Calculated properties

LaScO$_{2}$Te (space group Cmcm, #63) by r²SCAN -> n(La 5d) per atom summed over filled states 1.5, occupied La 5d band centre relative to the VBM -3.77 eV, n(La 4f) per atom summed over filled states 0.2, occupied La 4f band centre relative to the VBM -2.79 eV, n(Sc 3d) per atom summed over filled states 1.2, occupied Sc 3d band centre relative to the VBM -4.15 eV